First-principles data

When Zn₄S₃O (#8) (+2.4% equibiaxial strain in (010)) is calculated with PBEsol, the volume is 17.7 Å³/atom.
When zirconium nitride fluoride (#216) (under uniaxial strain of -1% in the [001] direction) is calculated with PBEsol, the lowest optical phonon at the zone centre (negative if imaginary) is 263.7 cm⁻¹ and the mean electronic relative permittivity is 6.826.